crystal & symmetry & case & theory & result & lab value \\
\hline
O5RuW & #38 & F_O defect (next to 2 Ru and 1 W), 10% F & DFT-PBEsol & unit cell dimension a 3.731 Å; cell length b 3.929 Å; cell length c 12.41 Å; avg. dopant–NN distance (3 neighbors) 2.133 Å; ΔV/V (per-atom volumes) 1.502 % & - \\
Bi2Sb2Se3Te3 & - & I substituting for Te (site 2 of 3) in a sheet, 1 in 6 & DFT-PBEsol & unit cell dimension a 4.258 Å; cell length b 7.237 Å; z_max − z_min of the atomic positions 7.379 Å; avg. dopant–NN distance (6 neighbors) 3.292 Å; ΔA_atom/A_atom 2.350 % & - \\
ullmannite NiSSb & - & - & DFT-PBEsol & unit cell dimension a 5.857 Å & a = 5.88 Å (NiSSb type) \\
NbS4W & #160 & - & PBE+D3(BJ) & unit cell dimension a 3.228 Å; cell length c 35.45 Å & - \\